{"compound": "TiTaAl", "space_group": "Pnma", "method": "DFT-r2SCAN", "elastic stiffness C11 [GPa]": 222, "elastic stiffness C12 [GPa]": 118, "elastic stiffness C13 [GPa]": 81.3, "elastic stiffness C22 [GPa]": 257, "elastic stiffness C23 [GPa]": 97.4, "elastic stiffness C33 [GPa]": 273}
{"compound": "As1 Mg1 Ru1", "space_group": "Pnma", "method": "DFT-r2SCAN", "intensity reflection coefficient at 450 nm [%]": 50, "intensity reflection coefficient at 550 nm [%]": 45, "intensity reflection coefficient at 633 nm [%]": 46, "intensity reflection coefficient at 650 nm [%]": 46}
{"compound": "In2 Pt3 Zn1 Zr3", "space_group": "Amm2", "method": "DFT-r2SCAN", "CIELAB lightness L*": 79, "colour parameter a*": -1, "CIE 1976 b* coordinate": 4, "C*ab": 4}
{"compound": "Be1 Cs1 Cu1 S2", "space_group": "Cmme", "method": "DFT-r2SCAN", "electron effective mass mn* (density of states) [m₀]": 0.54, "effective DOS Nc (T = 300 K) [cm⁻³]": 1e+19, "energy difference between the first and second conduction bands [eV]": 0.16, "hole effective mass [m₀]": 0.76, "hole density-of-states effective mass [m₀]": 2.2, "valence-band effective DOS at 300 K [cm⁻³]": 7.9e+19}
{"compound": "Am1 B6 Ba2 O12", "space_group": "R3̄", "method": "DFT-r2SCAN", "magnetic moment [μB per atom]": 0.3}
{"compound": "Au1 O4 Pd2", "space_group": "I4₁/a", "method": "DFT-r2SCAN", "modulus of rigidity (G) [GPa]": 57.6, "Young's modulus of elasticity [GPa]": 153, "Poisson's ratio σ": 0.33, "D_calc [g/cm^3]": 9.30, "hydrostatic bulk modulus [GPa]": 150, "universal anisotropy factor AU": 0.29}
{"compound": "AgIn3Sn", "space_group": "Fmmm", "system": "119Sn Mössbauer spectrum", "method": "DFT-r2SCAN", "Sn isomer shift relative to CaSnO₃ or SnO₂ [mm/s]": 2.83, "Sn quadrupole splitting [mm/s]": -0.03}
{"compound": "Ni5 Pt1 Ti2", "space_group": "Pbam", "method": "DFT-r2SCAN", "unscreened free-carrier plasma energy ħω_p [eV]": 2.36, "lowest bulk plasmon energy [eV]": 12.01, "fraction of incident sunlight absorbed by an opaque specimen [%]": 36, "daylight transmittance of a 10 nm film [%]": 8, "hyperbolic spectral bandwidth Δ(ħω) [eV]": 0.00, "average imaginary part of the interband relative permittivity (800–2500 nm)": 29}
{"compound": "Ba1 In1 Mg4", "space_group": "Cmcm", "method": "DFT-r2SCAN", "E_f [eV atom⁻¹]": -0.1}
{"compound": "RhGa2Sn", "space_group": "Cmcm", "method": "DFT-r2SCAN", "absorption cross section per particle volume (C_abs/V) for a small sphere immersed in water, 400 to 700 nm [μm²/μm³]": 12, "absorption cross section per particle volume (C_abs/V) for a small sphere immersed in water, 700 to 1350 nm [μm²/μm³]": 3.7}
{"compound": "AuSc5Se4", "space_group": "I4/m", "method": "DFT-r2SCAN", "intensity reflection coefficient at 450 nm [%]": 37, "intensity reflection coefficient at 550 nm [%]": 44, "intensity reflection coefficient at 633 nm [%]": 48, "intensity reflection coefficient at 650 nm [%]": 50}
{"compound": "Ca2Pt3AuZn4", "space_group": "P-4m2", "method": "DFT-r2SCAN", "modulus of rigidity (G) [GPa]": 25.9, "Young's modulus of elasticity [GPa]": 71.7, "Poisson's ratio σ": 0.39, "D_calc [g/cm^3]": 10.1, "hydrostatic bulk modulus [GPa]": 102, "universal anisotropy factor AU": 0.29}